Computed values

TASK on r2SCAN geometries predicts that heavily Y-doped ZnO (P6₃mc) at a doping level of 5.9×10²⁰ cm⁻³ (1.39% of Zn replaced) (periodically doped with neutral impurities, r2SCAN cell parameters from before doping, excluding SOC) (remark: not checked against measurements) has a Fermi level above the conduction band edge (undoped host with as many electrons in jellium) of 0.793 eV.

PBEsol on r2SCAN geometries gives Nb on Zr's site in amorphous Zr41Si11N48 (mean over sites) (remark: not checked against measurements; a learned potential made the glass) a substitution energy (against bulk Nb and bulk Zr) of 1.18 eV.

HSE06 predicts that the B_N-Hᵢ complex in h-BN in P6₃/mmc (lattice parameters fixed at measured values, defect charge 0, total spin 1/2, approximate point group Cs) has a net spin on all the B atoms of 0.74 electrons, a net spin on all the H atoms of 0.08 electrons and a net spin on all the N atoms of 0.18 electrons.

HSE06 gives Taᵢ in B-Nb₂O₅ (remark: not converged with the cell's size; a lower state may be missing; spin-orbit coupling matters here, and is left out; less sure for a partly filled d or f shell; a charge may not be stable; the host's gap is unsure; the guest may have taken a host atom's site; this method missed its lab check) a transition level below conduction band (+2/+1) of 0.48 eV.

r2SCAN predicts that Rh on Pt's site in PtAl2 in Fm-3m (remark: not checked against measurements) has a solution energy (against bulk Rh and bulk Pt) of 0.81 eV.

r2SCAN gives a Ga atom (bonded to 4 O; 3.86 Å from the defect) at an O vacancy holding two H (charge 0; as two H on metals; the missing O was bonded to 1 In and 2 Ga; nearest metals Ga at 1.9 Å, Ga at 2.0 Å, In at 2.5 Å, In at 3.1 Å and In at 3.3 Å) in non-crystalline In-Ga oxide of metal composition In:Ga = 2:1 (remark: such values missed their lab check; a learned potential made the glass) a quadrupole coupling C_Q of ⁷¹Ga of 29.7 MHz and a field-gradient asymmetry η of 0.61.

r2SCAN-D4//ωB97X-D3(BJ) predicts that the gas-phase dissociative ionization e⁻ + TeH(hmds) → Te(hmds)⁺ + H + 2 e⁻ (hmds: bis(trimethylsilyl)amido) (remark: not checked against measurements) has a thermochemical threshold energy at 0 K of 9.54 eV.

optB88-vdW//rev-vdW-DF2 predicts that the reaction chd* → cyclo[CH2CHCHCHCHCH]* + H* on Ir(111) precovered with 1.9 (EtCp) per nm² (1.61 nm² cell, chd: 1,3-cyclohexadiene) (remark: the same calculation in rev-vdW-DF2 missed its lab check on clean surfaces' barriers) has an activation barrier from the adsorbed reactant of 0.59 eV.

r2SCAN gives an excess Ag atom in non-crystalline Ir₄₅Ta₅₅ (relaxed from the largest voids, site-averaged) (remark: a learned potential made the glass) a Bader charge of Ag (at the easiest hop's saddle) of -0.50 e, a Bader volume of Ag (at the easiest hop's saddle) of 16.9 Å³, a magnetic moment of Ag (at the easiest hop's saddle) of 0 μB and a distance from Ag to its nearest atom (at the easiest hop's saddle) of 2.56 Å.

G0W0@ωB97X-D3(BJ)//ωB97X-D3(BJ) predicts that gaseous SnH3(NiPr2) (name: (diisopropylamido)trihydridotin) (remark: not checked against measurements) has a binding energy of occupied level 2 (counted from the highest, with levels of like energy grouped) of 10.9 eV, a binding energy of occupied level 3 (counted from the highest, with levels of like energy grouped) of 11.3 eV, a binding energy of occupied level 4 (counted from the highest, with levels of like energy grouped) of 11.6 eV, a binding energy of occupied level 5 (counted from the highest, with levels of like energy grouped) of 11.8 eV, a binding energy of occupied level 6 (counted from the highest, with levels of like energy grouped) of 12.0 eV and a binding energy of occupied level 7 (counted from the highest, with levels of like energy grouped) of 12.6 eV.

PBE0-D3(BJ)/SMD//B3LYP-D4 gives the aqueous cleavage of the Si-Si bond of Si(SiH3)3-SiH3 (a cluster model of silicon) by NH2O⁻ (3 further explicit waters, etchant at 1 mol/L, associative path) (remark: this method missed its lab check) a Gibbs energy of the reactant complex relative to the separated reactants (25 °C) of 31.7 kJ/mol, a Gibbs energy of the first transition state relative to the separated reactants (Si-O forms, 25 °C) of 39.7 kJ/mol, a Gibbs energy of the first intermediate relative to the separated reactants (adduct, 25 °C) of 25.0 kJ/mol, a Gibbs energy of the second transition state relative to the separated reactants (Si-Si breaks, 25 °C) of 94.0 kJ/mol, a Gibbs energy of the second intermediate relative to the separated reactants (with the bond broken and a new group on the center, 25 °C) of 72.6 kJ/mol and a Gibbs energy of the third transition state relative to the separated reactants (H transfer, 25 °C) of 99.2 kJ/mol.

HSE06 on r2SCAN+rVV10 geometries predicts that α-PbO2-type TiO2 with 1 In for Ti and 1 F for O in 16 formula units (lowest arrangement found, stress-free) (remark: the same calculation in r2SCAN+rVV10 missed its lab check; these methods wrongly put other TiO2 phases below rutile; the α-PbO2-type cell's phonons weren't tested) has an energy relative to the rutile phase of -4.4 meV per formula unit.

HSE06 gives O-vacancy defect near the interface between HfSiO₄ and Si(001) (4.0 Å inside amorphous HfSiO₄ from interface 1 between HfSiO₄ and the upper (001) surface of Si, site with 2 Hf + 1 Si coordination) (remark: one site in one model; this method missed its lab check) an isotropic Hf-177 hyperfine coupling of the atom with the most spin (charge state +1) of 419.9 MHz.

r2SCAN predicts that an In atom (bonded to 6 O; 3.86 Å from the defect) at interstitial H (charge -1; as a hydroxyl; nearest metals Zn at 2.5 Å, Zn at 2.6 Å, In at 2.7 Å, In at 2.7 Å and In at 2.8 Å) in amorphous In-Zn oxide (In:Zn = 5:1) (remark: such values missed their lab check, which had only other elements; a learned potential made the glass; it may ionize in a larger cell; metals trap two of the electrons, and in HSE06 such forms are almost never as stable as charge +1) has a quadrupole coupling C_Q of ¹¹⁵In of 135 MHz and a field-gradient asymmetry η of 0.88.

PBEsol on HSE06 geometries gives Y on Al's site next to interstitial N in wurtzite AlN in P63mc (charge +2, spin 1/2, about C1 symmetry, nucleus: N with 4 Al at 1.82 to 1.91 Å, 3.33 Å from the atom with the most spin) an isotropic ¹⁴N hyperfine coupling a of 5.44 MHz, an axial ¹⁴N hyperfine coupling b (A∥ = a + 2b) of 1.86 MHz, a quadrupole coupling eQVzz/h of ¹⁴N of -0.37 MHz and a net spin on the atom (in its Voronoi cell) of 0.035 electrons.

optB88-vdW//rev-vdW-DF2 predicts that the splitting of surface-bound SiH₂I₂ into adsorbed SiH₂I and one iodine adatom on the silicon-terminated (112) face of tetragonal WSi₂ precovered with 12.9 oxygen atoms per square nanometer (1.24 nm² surface supercell) (remark: the same calculation in rev-vdW-DF2 missed its lab check on clean surfaces' barriers; the surface itself rearranges; may include a further rebuilding of the surface; only an estimate, as no saddle converged; it binds differently on the clean surface) has an energy of the transition state less that on the clean surface, both relative to the gas of 1.08 eV.

r2SCAN+rVV10 predicts that a substrate-free Hf₀.₅Zr₀.₅O₂ film 8 cation layers thick, cut parallel to the (100) plane of the tetragonal P42/nmc crystal (indices defined for lattice constants 3.6, 3.6, 5.2 Å, hafnium and zirconium occupying alternate planes, double-sided adsorption with 3 NH₃ per side in a 37 Å² cell) (remark: not checked against measurements) has a mean bond length in cation layer 1 (counted from the surface, mean of both faces) of 2.141 Å, a mean bond length in cation layer 2 (counted from the surface, mean of both faces) of 2.163 Å, a mean bond length in cation layer 3 (counted from the surface, mean of both faces) of 2.151 Å and a mean bond length in cation layer 4 (counted from the surface, mean of both faces) of 2.151 Å.

transition-state theory on HSE06-D3(BJ)//r2SCAN+rVV10 predicts that the etch step *GaF2 + F2(g) → *GaF2-F + F (on 1 P), where F is shared with Ga (F2 splitting its F-F bond; once the site has reacted with 2 F2) on clean GaP(110) (1.25 nm² supercell) (remark: not checked against measurements; a barrierless path may exist; a higher saddle may lie on the way; a lower path may exist; a surface atom is also pulled from its site; the molecule first splits at other atoms; the saddle covers only a later part of the step) has a log10 of the rate constant of crossing the barrier in s⁻¹ (from the start of the path, 25 °C) of 2.6, a log10 of the rate constant of crossing the barrier in s⁻¹ (from the start of the path, 250 °C) of 6.9 and a log10 of the rate constant of crossing the barrier in s⁻¹ (from the start of the path, 600 °C) of 9.1.

r2SCAN with semicore states predicts that an O atom (bonded to 1 In, 1 Ga and 1 Zn at 1.81 to 2.11 Å) in non-crystalline In–Ga–Zn oxide with [In]:[Ga]:[Zn] = 3:1:1 (defect-free, melt-quenched sample 6) (remark: such values missed their lab check; a learned potential made the glass) has a quadrupole coupling C_Q of ¹⁷O of 5.74 MHz.

r2SCAN+rVV10//rev-vdW-DF2 predicts that the reaction Cu(hfac)2(g) + 5/2 [AlH(CH3)2]3(g) → CuAl(s) + Al(hfac)(CH3)2(g) + 11/2 AlH2(CH3)(g) + 7/2 CH3CCH(g) + 2 CO(g) + 6 HF(g) (hfac: hexafluoroacetylacetonate) (remark: this method missed its lab check, putting depositions too far uphill) has an electronic reaction energy of 14.50 eV, a reaction free energy with each gas at 1 bar (200 °C) of 2.72 eV, a reaction free energy with each gas at 1 bar (300 °C) of 0.53 eV and a reaction free energy with each gas at 1 bar (400 °C) of -1.63 eV.

harmonic transition-state theory on r2SCAN+rVV10//rev-vdW-DF2 gives the reaction cyclo[C(CHCH2)CHCHCHCH]* → cyclo[C(CHCH)CHCHCHCH]* + H* on Al/Ru-terminated RuAl(110) (remark: the same calculation in rev-vdW-DF2 missed its lab check on barriers; the slab's lower magnetic state isn't used) a log10 of the forward rate constant in s⁻¹ (200 °C) of 11.4, a log10 of the forward rate constant in s⁻¹ (300 °C) of 11.8, a log10 of the forward rate constant in s⁻¹ (400 °C) of 12.0 and a log10 of the backward rate constant in s⁻¹ (300 °C, per site at unit coverages) of 8.4.

rev-vdW-DF2 predicts that Al(CH₃) on Al/Rh-terminated RhAl(110) in the presence of preadsorbed carbon (8.9 × 10¹⁴ atoms/cm²) (1.01 nm² surface supercell) (remark: the surface itself rearranges; the layer rearranges into a lower form than its reference; may include a further rebuilding of the surface; the layer is metastable) has a net Bader charge on the adsorbate of 1.49 e, a work function change on adsorption of 0.13 eV and a highest harmonic wavenumber of the adsorbate of 3008 cm-1.

r2SCAN gives an O atom (bonded to 3 Ga; 1.99 Å from the defect) at an O vacancy holding one H (charge -1; as H on metal; the missing O was bonded to 1 In and 3 Ga; nearest metals Ga at 1.8 Å, Ga at 2.0 Å, In at 2.5 Å, Ga at 2.5 Å and Ga at 3.1 Å) in non-crystalline In–Ga–Zn oxide with [In]:[Ga]:[Zn] = 1:4:1 (remark: such values missed their lab check; a learned potential made the glass; metals trap two of the electrons, and in HSE06 such forms are almost never as stable as charge +1) a quadrupole coupling C_Q of ¹⁷O of 5.14 MHz and a field-gradient asymmetry η of 0.58.

r2SCAN gives Os in solid solution in zirconium boride ZrB₂ in P6/mmm (element-rich limits at μi = μi(pure element) or where a vacancy formation energy reaches zero, other compounds neglected) (remark: not checked against measurements; may not be converged with the cell's size; this route is in doubt) an equilibrium activation energy of diffusion as an interstitial, from its most stable site (Zr-rich) of 7.80 eV and an equilibrium activation energy of diffusion as an interstitial, from its most stable site (B-rich) of 10.44 eV.

PBEsol gives the band of the Si-O stretch of OH bonded to Hf and Si (one mode per cell) at the reacting site before the step O-H* + (O)2HfCl2* → (O)3HfCl* + HCl (earlier: HfCl4 binds at O-H and loses Cl as HCl, then the grafted group loses Cl as HCl to another O-H) on a-SiO₂ (4.1 OH/nm²) (1.5 nm² supercell) (remark: one small patch, and a learned potential made the glass) a mean length of the stretching bonds of 1.689 Å.

PBEsol on HSE06 geometries predicts that the F_O-P_Si complex in HfSiO₄ in I4₁/amd (charge -1, spin 1/2, about C1 symmetry, nucleus: O with 1 Si at 1.66 Å and 2 Hf at 2.11 to 2.12 Å, 2.71 Å from the atom with the most spin) (remark: this charge is never the stable one) has an isotropic ¹⁷O hyperfine coupling a of -14.8 MHz, an axial ¹⁷O hyperfine coupling b (A∥ = a + 2b) of -1.76 MHz, a quadrupole coupling eQVzz/h of ¹⁷O of -2.20 MHz and a net spin on the atom (in its Voronoi cell) of 0.013 electrons.

r2SCAN+rVV10 predicts that one F atom on free-standing graphene with a Stone-Wales defect (remark: barely checked against measurements) has a binding energy (at its deepest site, against the free atom, positive if bound) of 2.48 eV, an energy relative to ½ F2 (at its deepest site) of -1.64 eV and an energy relative to an adatom on the pristine sheet (at its deepest site) of -0.97 eV.

r2SCAN predicts that a Ga atom (bonded to 4 O; 3.00 Å from the defect) at interstitial H (charge -1; as H on metal; nearest metals Zn at 1.6 Å, Ga at 2.2 Å, Ga at 2.6 Å, Ga at 3.0 Å and Zn at 3.1 Å) in non-crystalline In–Ga–Zn oxide with [In]:[Ga]:[Zn] = 1:1:4 (remark: not checked against measurements; a learned potential made the glass; usually not the lowest form at this charge; includes a lasting rearrangement of the glass; without the cell's charged background, about 0.2 eV higher per unit of positive charge; with the core hole its sign may differ) has an initial-state Ga 1s binding-energy shift (relative to its element's mean in the defect-free film) of 0.04 eV and an initial-state Ga 1s binding-energy shift (relative to the same atom without the defect) of -0.15 eV.

HSE06 predicts that Rh_Si in 4H-SiC (4H polytype, charge 0, spin 1/2, on the hexagonal site of Si, about Cs symmetry, nucleus: C with 4 Si at 1.88 to 1.89 Å, 4.76 Å from the atom with the most spin) has an isotropic ¹³C hyperfine coupling a of 14.9 MHz, an axial ¹³C hyperfine coupling b (A∥ = a + 2b) of 1.89 MHz, a net spin on the atom (in its Voronoi cell) of 0.019 electrons, a net s spin on the atom (in its PAW sphere) of 0.002 electrons and a net p spin on the atom (in its PAW sphere) of 0.010 electrons.

rev-vdW-DF2 gives AlFI₃* dissociation to AlFI₂* + I* on the (110) face of Al-terminated D0₂₃ (ZrAl3-type) ZrAl₃ (remark: this method missed its lab check) an activation barrier from the adsorbed reactant of 0.37 eV.

r2SCAN ΔSCF predicts that P on In's site next to a vacancy of In in zinc-blende InP in F-43m (charge -1, atom: In with 4 P at 2.52 to 2.60 Å, 4.0 Å from the defect) (remark: such values missed their lab check, which had only other elements; one k-point can split like atoms by about 0.3 eV) has a core-level In 3d binding-energy shift (relative to the perfect crystal) of -0.55 eV, an initial-state part of the In 3d shift (relative to the perfect crystal) of -0.53 eV and a final-state (screening) part of the In 3d shift (relative to the perfect crystal) of -0.02 eV.

PBEsol ΔSCF on r2SCAN+rVV10 geometries gives a W atom (in F5W; bonded to 5 F, and to 2 O of the surface) of reacted WF6 (split into F5W (on Ga and O) and F (on Ga)) on bare β-Ga2O3(010) (coverage 0.73 per nm²) (remark: its lab check passed, but had no case like this; the surface is metastable, as it has a lower form; its calibration, in a metal, may not carry over; other products may be lower; less sure, as electrons probably drifted into a level that the hole pulls down; functionals disagree widely; less sure for a transition metal in a compound) a core-level W 4f7/2 binding energy (from the vacuum level of the adsorbate-free surface, calibrated to one measured line) of 42.33 eV.